Computed values

Within r2SCAN+SOC, a (0001)-oriented Mo$_2$TaTi$_2$ surface in #166 (9.2 Å slab) is found to have a density of electronic states g(E) within roughly 0.2 eV on either side of the Fermi level of 1.256 states/eV per atom.

Within DFT-r2SCAN, BiMoTi$_4$ in #12 is found to have a minimum interatomic distance of 2.751 Å.

Within DFT-HSE06, a (110) surface slab of GeS$_4$Sc$_5$ (approximately 12 Å thick, {210} in cubic notation) is found to have an electron work function of 2.4 eV.

Within MS-PBEl, substitutional mercury on the aluminum site (11-fold site) in delta-Al$_3$Ni$_2$ in #164 (1 of 18 replaced) (remark: doubtful: it includes the strain energy of another functional's geometry) is found to have a ΔE$_{sub}$ of 1.4 eV.

a (100)-oriented CaCoNiSi$_2$ surface in #119 (7.7 Å slab) was studied in r2SCAN+rVV10 (remark: doubtful: the cells may differ in a second way, such as a distortion that only some of them made, so their differences needn't come from the stated change), where its density of electronic states g(E) within roughly 0.2 eV on either side of the Fermi level equals 0.646 states/eV per atom.

Within DFT-HSE06, BiPdSe in #156 is found to have a density of electronic states g(E) within roughly 0.4 eV on either side of the Fermi level of 0.358 states/eV per atom.

PtRu$_5$ in #189 was studied in HSE12s, where its density of electronic states g(E) within roughly 0.4 eV on either side of the Fermi level equals 0.710 states/eV per atom.

A neutral Na vacancy in NaAg3HfS4 in P-43m (36-atom cell, from the pure elements) was studied in LAK (remark: doubtful: it includes the strain energy of another functional's geometry), where its defect formation enthalpy ΔH$_f$ equals 3.2 eV.

The neutral potassium vacancy in Bi$_2$KMg$_2$Na in #99 (24 atoms per supercell, pure elements as reference) was studied in DFT-HSE06 (remark: doubtful: it includes the strain energy of another functional's geometry), where its defect formation enthalpy ΔH$_f$ equals 1.9 eV.

Within DD-r2SCANH, substitutional fluorine on the oxygen site in AsBa$_2$O$_6$Sc in #225 (1 of 24 replaced) is found to have a theoretical energy gap between occupied and unoccupied states of 1.781 eV, a net magnetic moment of the simulation cell (spin only) of 1 Bohr magnetons and a maximum site-projected spin moment of 0.193 Bohr magnetons.

Within DFT-PBEsol, RhSi$_2$Y$_2$ in #127 is found to have an E$_f$ of -1.0 eV per atom.

AgCoSb$_2$ in #164 was studied in DFT-PBEsol, where its volume per atom equals 19 Å³ per atom.

a (11-20)-oriented FrO$_2$Y surface in #194 (5.3 Å slab) was studied in DFT-r2SCAN, where its IP equals 2.8 eV.

The neutral zirconium vacancy (site 2 of 2) in N$_6$NbTi$_3$Zr$_2$ in #6 (24 atoms per supercell, pure elements as reference) was studied in rev-vdW-DF2 (remark: doubtful: it includes the strain energy of another functional's geometry), where its defect formation enthalpy ΔH$_f$ equals 3.5 eV.

Al$_4$As$_3$InP$_2$ in #8 was studied in HISS, where its conduction-band effective mass equals 0.31 mₑ.

a (010)-oriented alpha-P$_4$Ru surface in #14 (7.0 Å slab) was studied in HSEsol, where its theoretical band gap equals 0.7 eV. Experimentally, bulk P4Ru (r, CdP4 type, P21/c) has a band gap of 0.38 eV (powder, 300 to 500 K, thermal gap, twice the resistivity activation energy, resistivity vs temperature).

Within DFT-HSE06, a (100)-oriented Ba$_4$Ca$_5$Sr$_4$ surface in #87 (22.2 Å slab) is found to have a density of electronic states g(E) within roughly 0.2 eV on either side of the Fermi level of 1.103 states/eV per atom.

A (11-20) surface slab of LaO$_2$Y (ca. 13 Å thick, in the ordered crystal's own setting, outermost La sites occupied by Sc) was studied in DFT-r2SCAN, where its theoretical band gap equals 0.0 eV.

Ti2Ir in I4/mmm was studied in PET-OMat-S (machine-learned potential) (remark: without LO-TO splitting), where its highest phonon wavenumber at q = 0 (without LO–TO splitting) equals 352 cm^-1.

a (010)-oriented AlGa$_4$In surface in #12 (9.6 Å slab) was studied in PET-OMat-S (machine-learned potential), where its γ$_{surf}$ equals 0.4 J m-2.

Ca2SOCl2 in C2 was studied in SevenNet-0 (machine-learned potential) (remark: doubtful: it includes the strain energy of another functional's geometry), where its mixing energy relative to CaOCl and CaSCl in the C2/m structure equals -24.96 meV per atom.

Within DFT-r2SCAN, Al$_4$AsIn$_2$PSb$_4$ in #8 is found to have a mixing energy relative to InAl$_2$PSb$_2$ and InAl$_2$AsSb$_2$ in the P3m1 structure of -0.347 meV per atom.

Within PET-MAD-S 1.6 (machine-learned potential), InRu$_4$Sc$_5$ in #123 is found to have an E$_f$ of -0.6 eV per atom.

Within PET-MAD-S 1.6 (machine-learned potential), substitutional potassium on the strontium site in AgSiSr in #194 (1 of 8 replaced) is found to have a ΔE$_{sub}$ of 1.9 eV.

Within DFT (LDA), a (010)-oriented Cu$_4$Pd surface in #12 (5.5 Å slab) (remark: doubtful: it includes the strain energy of another functional's geometry) is found to have a γ$_{surf}$ of 2.0 J m-2.

RuSeTeZr$_6$ in #174 was studied in AM05, where its E$_f$ equals -0.7 eV per atom.

Within BEEF-vdW, La$_2$Pt$_6$Zn in #164 is found to have a density of electronic states g(E) within roughly 0.2 eV on either side of the Fermi level of 0.342 states/eV per atom.

Within N12, Ag$_2$Li$_7$Mg$_5$Ni$_4$ in #8 is found to have a density of electronic states g(E) within roughly 0.4 eV on either side of the Fermi level of 0.410 states/eV per atom.

A (0001) film of Li2NiO2 (about 10 Å thick, with Ag for the outermost Li) was studied in DFT-HSE06, where its density of electronic states g(E) within roughly 0.2 eV on either side of the Fermi level equals 0.138 states/eV per atom, its spin polarization near the Fermi level equals 75.37 % and its maximum site-projected spin moment equals 1.652 Bohr magnetons.

Within SevenNet-0 (machine-learned potential), C$_2$OZr$_3$ in #12 is found to have a minimum optical phonon frequency ω$_{min}$ at the Γ point (imaginary modes negative) of 143.9 cm^-1.

The neutral barium vacancy in BaO$_3$Sn in #148 (40-atom simulation cell) was studied in MS2, where its net magnetic moment of the simulation cell (spin only) equals 2 Bohr magnetons and its maximum site-projected spin moment equals 0.312 Bohr magnetons.

Within DFT-r2SCAN, Nb$_4$NiZr$_4$ in #139 is found to have a volume per atom of 19 Å³ per atom.